Simulation summary

MEAM (force field) gives hexagonal close-packed titanium (shear strain of +3.6% between the [0001] and [11-20] directions) an elastic strain energy of 3.009 meV atom⁻¹ and a shear stress σs of 1.539 GPa.